Simulation summary

adsorbate-free W(110), surface W atom (bonded to 10 W, and to Cl and Al of the adsorbate; 0.1 Å above the adsorbate-free surface's top heavy atom) beside the adsorbed product of the step AlCl3 → AlCl2* + Cl*, adsorbed at a surface density of 0.88 × 10¹⁴ per cm² | r²SCAN on r²SCAN+rVV10 geometries (remark: the product may have lower forms) | Bader charge of W (ground state) 0.20 e | Bader charge of W (with the core hole, counting its charge) -0.41 e